When CoSr3O6 in #12 (with the lattice vectors of Ba3CoO6) is calculated with SevenNet-0 (machine-learned potential) (remark: without LO-TO splitting), the maximum zone-center phonon frequency (no LO-TO splitting) is 522 cm^-1.
When ZrTiC in #156 is calculated with PBEsol (remark: without LO-TO splitting), the maximum zone-center phonon frequency (no LO-TO splitting) is 595 cm^-1.
When LaCsTeSe in #160 is calculated with TASK (remark: doubtful), the hole conductivity effective mass (directional harmonic mean) is 0.928 m0.
We ran r2SCAN-L on La2Ge2Se in R-3m and found that its cell volume per atom is 26.0 Å3/atom.
When 1T-Gd2CCl2 is calculated with HSE06+D3(BJ), the ΔE_f is -1.68 eV/atom.
We ran HSE12 on TaCrSrBaO6 in #216 (at 6 gigapascals) (remark: not the ground state) and found that its net spin moment is 0.30 μB per atom.
When AlGaTi in #187 is calculated with PBEsol, the density of states N(E) averaged over approximately E_F ± 0.2 eV is 0.975 states/eV per atom, the Fermi velocity averaged over the Fermi surface is 2.537 10⁵ m/s, the polarization-averaged intraband plasma energy is 3.968 eV, the basal-plane Drude plasma energy ħω_p is 3.522 eV, the ħω_p,c is 4.735 eV and the product of resistivity and electron mean free path, averaged over directions is 11.39 10⁻¹⁶ Ω m².
We ran vdW-DF3-opt1 on LaCu2Au in P4/mmm and found that its density of states N(E) averaged over approximately E_F ± 0.2 eV is 0.565 states/eV per atom and its Fermi velocity averaged over the Fermi surface is 5.082 10⁵ m/s.
When Au2LaSi2 in #139 is calculated with HSEsol, the calculated E_g is 0.00 eV.
When Zn2PdNiAs2 in #115 (-0.75% [100] uniaxial strain) is calculated with PBEsol, the density of states N(E) averaged over approximately E_F ± 0.2 eV is 0.345 states/eV per atom, the strain energy is 0.027 meV/atom and the applied uniaxial stress (σ > 0 for tension) is -0.302 GPa.
When PdLa2Si3 in #25 (biaxially strained by +3% in the (001) plane, cell otherwise fixed) is calculated with r2SCAN, the lowest q = 0 optical phonon frequency ν_opt (minus sign if imaginary) is 77.93 cm^-1.
When Al3Cu3Ag2 in #155 is calculated with LDA, the ΔE_f is -0.09 eV/atom.
When TiAuGa in F-43m (-2.4% biaxial strain in the (001) plane) is calculated with MS2, the cell volume per atom is 18.0 Å3/atom.
When B2NP in #160 ((10-10) plane strained biaxially by +1.5%) is calculated with QSGW, the calculated E_g is 1.14 eV.
When zinc germanium phosphide in #122 (with the lattice vectors of ZnGeAs2) is calculated with PBE0, the calculated minimum vertical band gap is 2.049 eV. Experimentally, unstrained ZnGeP2 (chalcopyrite, I-42d) has a smallest direct gap of 2.37 eV (298 K).
When W3Nb2Al in #123 is calculated with r2SCAN, the lowest q = 0 optical phonon frequency ν_opt (minus sign if imaginary) is 86.01 cm^-1.